Calculated properties

When substitutional Ge on the Al site (Ge$_\text{Al}$) (site 2 of 3) in In$_{3}$Al$_{3}$N$_{5}$P (Cm, monoclinic) (sublattice concentration 1/9) is calculated with HSE06, the calculated largest eigenvalue gap in the neighborhood of the Fermi level is 0.325 eV and the calculated highest occupied to lowest unoccupied eigenvalue gap is 0.000 eV.
We ran HSE06 on As substituting for Sb in Ga2AlPSb2 (Cm) (1 in 10) and found that its calculated largest eigenvalue gap in the neighborhood of the Fermi level is 1.331 eV and its calculated highest occupied to lowest unoccupied eigenvalue gap is 1.331 eV.